## Ca2NH (calcium nitride hydride) (Fd-3m)
DFT-r2SCAN results
net magnetic moment μ: 0.00 μB per atom

## TiGeSi (Cmcm)
DFT-r2SCAN results
λ⟨ω²⟩: 183 meV²
logarithmic moment ω_log of the Eliashberg spectral function at the r2SCAN level, after any spin-orbit correction: 27.1 meV

## MgZrSb (I4/mmm)
DFT-r2SCAN results
rms electron velocity at the Fermi level: 6.13 10⁵ m/s
ωp,a: 5.30 eV
ωp,b: 5.30 eV
intraband plasma frequency for c-axis polarisation: 1.28 eV

## LiNi9O10 (P-1)
r2SCAN+DMFT at 600 K results
relative resistivity variation (assumed scattering rate 1/τ → 0.1/τ): 7 %
κel (DMFT, PM phase, T = 600 K): 1.8 W/(m K)
paramagnetic PF (DMFT, 600 K): 13.2 μW/(cm K²)

## ScGeSi (Cmcm)
DFT-r2SCAN results
modulus of rigidity: 67.1 GPa
elastic modulus (E): 161 GPa

## C-type scandium oxide, gap: HSE06, wavelength: 589, thickness: 500
an independent-particle absorption spectrum (r2SCAN, shifted to HSE06's gap) results
computed optical absorption edge minus bandgap: 0.56 eV
index of refraction n for 589 nm light: 2.01
double refraction for 589 nm light: 0.000
experimental value: refractive index 1.99

## Zr2TlN (P6_3/mmc), (10-11) surface
DFT-r2SCAN results
surface energy per unit area: 1.46 J m⁻²

## scheelite-type potassium perrhenate
DFT-HSE06 results
ΔHf: -1.87 eV atom⁻¹
experimental value: formation enthalpy -1097 kJ/mol (298 K)

## TaCoB2 (Pnma)
DFT-PBEsol results
average volume per atom: 9.3 Å³/atom

## Ba2Ge2Te5 (Pna2_1)
DFT-HSE06 results
computed energy band gap: 1.41 eV

## Ca2AlSi3 (Imm2)
DFT-PBEsol results
ρ(300 K) for 8 nm × 8 nm wire: 37.5 uOhm cm

## Nb4C3 (C2/m), spin-orbit: if heavy
linear response in r2SCAN results
λe-ph: 0.44

## Ti4GeN2 (Cmcm)
isotropic Eliashberg theory in PBEsol results
isotropic Eliashberg Tc: 0.0 K

## AcN (actinium nitride) (P6_3mc)
r2SCAN+rVV10 results
r2SCAN Boltzmann-transport lattice thermal conductivity κl along the best-conducting direction at 300 K: 26.71 W/(m K)

## BeAl2O4 (beryllium aluminate) (Pnma), temperature: 300
Boltzmann equation in PET-MAD, on a structure that the potential relaxed and DFT didn't results
off-diagonal share of the lattice thermal conductivity at 300 K in an MLIP-based BTE calculation: 2.70 %
fraction of the scattering of heat-carrying phonons arising from four-phonon (4ph) processes at 300 K in a Boltzmann transport calculation with a machine learning interatomic potential (MLIP): 3.0 %
Λ at κ_cum/κL = 0.5 (MLP-based phonon BTE, 300 K): 42.1 nm
MLIP lattice thermal conductivity in the a direction at 300 K from the phonon BTE: 19.00 W/(m K)
bb component of the lattice thermal conductivity tensor at 300 K (BTE with MLIP force constants): 29.11 W/(m K)
phonon thermal conductivity along the c axis at 300 K from the BTE with an ML potential: 30.95 W/(m K)
experimental value: thermal conductivity 23 W/(m K) (alexandrite, 300 K), thermal conductivity 0.23 W/(cm K) (olivine, single crystal)

## Co2Al3 (I4/mmm)
DFT-r2SCAN results
remark: the magnetic order is undecided
net magnetic moment μ: 0.00 μB per atom

## CdTi2O5 (Cmcm)
DFT-HSE06 results
computed direct gap Eg^dir: 4.35 eV

## ZnAlSbTe (Pmn2_1)
DFT-HSE06 results
computed energy band gap: 2.11 eV

## pyrochlore Lu2V2O7 (Fd-3m)
r2SCAN+U with the gap of HSE06, with independent particles results
extinction coefficient k of the film at 193 nm: 0.75
film RI at 193 nm: 2.12

## MgBeTe2 (I-42d)
HSE06 with spin-orbit coupling where it matters, averaged at 300 K, over all directions results
average hole effective mass (HSE06): 0.62 m_e

## LiRu6P4 (P-6m2)
G0W0@r2SCAN results
hot-electron lifetime at 2 eV (G0W0): 5.4 fs
hot-electron inelastic mean free path at 2 eV calculated with G0W0: 1.4 nm
hot-electron inelastic mean free path at 5 eV calculated with G0W0: 0.7 nm
τh at 2 eV (G₀W₀): 2.9 fs
hole λ_inel (2 eV, G₀W₀): 0.6 nm

## Ge8Se7S (P-1), (001) surface
r2SCAN+rVV10 results
valence band maximum below the vacuum level: 5.04 eV

## GdBN2 (R-3c)
DFT-r2SCAN results
average volume per atom: 11.5 Å³/atom

## Ba3NiO4 (R-3c), (10-14) surface
DFT-r2SCAN results
surface energy per unit area: 0.68 J m⁻²